Calculated properties

## cubic BaNbO3(110) slab
r²SCAN results
surface energy: 1.52 J/m²

## trigonal AlSiCN(0001) slab (P3m1, no. 156)
r2SCAN+rVV10 results
remark: may be polar
surface energy: 3.81 J/m²

## monoclinic Sr2Bi2ZnTi3O12(111) slab (Cm, no. 8)
r²SCAN results
surface energy: 1.07 J/m²

## orthorhombic BaNiO3(102) slab (Pnma, no. 62), NM calculation
r²SCAN results
surface energy: 1.42 J/m²

## monoclinic ordered Mg0.5Zn0.5Se2(010) slab (P2_1/c, no. 14)
r2SCAN+rVV10 results
surface energy: 0.45 J/m²

## CsCl-type LiAg (Pm-3m), (110) surface
r²SCAN results
surface energy: 0.70 J/m²

## monoclinic Ti7Ta5C9(20-3) slab (Cm, no. 8)
r²SCAN results
surface energy: 2.19 J/m²

## rhombohedral LuZn2AuTe4(0001) slab (R3m, no. 160)
r2SCAN+rVV10 results
remark: may be polar
surface energy: 0.46 J/m²

## orthorhombic ordered Zr0.25Ti0.75(001) slab (Pmmn, no. 59)
r²SCAN results
surface energy: 1.96 J/m²

## cubic CdZnAl4O8(311) slab (F-43m, no. 216)
r²SCAN results
remark: may be polar
surface energy: 1.66 J/m²

## rhombohedral CaLa3ZnAl5Th4Si6O10(01-18) slab (R3m, no. 160)
r²SCAN results
surface energy: 0.95 J/m²

## tetragonal Mg6Cd2SeS7(111) slab (I4/mmm, no. 139)
r²SCAN results
surface energy: 0.60 J/m²